DFT results

Calculations on gaseous GeCl3Br⁺ (doublet, cation of: bromotrichlorogermane) with ωB97X-D3(BJ) yield a largest chlorine–germanium–chlorine bond angle of 118 °.